DFT (r2SCAN) run on La2Fe2Si2B [C2/m] finished: elastic constant (C11) = 179 GPa, elastic constant (C12) = 18.8 GPa, elastic constant (C13) = 32.3 GPa, elastic constant (C22) = 193 GPa, elastic constant (C23) = 53.4 GPa, elastic constant (C33) = 125 GPa
DFT (r2SCAN) run on Nb2VFe [P4/mmm] finished: site moments (Nb) = -0.24 μB, site moments (V) = -0.46 μB, site moments (Fe) = 1.80 μB
DFT (r2SCAN) run on Y2Au4GaAl3 [P-4m2] finished: interband ε2 (0.5 eV) = 58, interband ε2 (0.75 eV) = 32, interband ε2 (1 eV) = 26, interband ε2 (1.25 eV) = 22, interband ε2 (1.5 eV) = 18, interband ε2 (2 eV) = 12
DFT (r2SCAN) run on VCo3Ni4 [I4/mmm] finished: reflectance (450 nm) = 69 %, reflectance (550 nm) = 70 %, reflectance (633 nm) = 69 %, reflectance (650 nm) = 69 %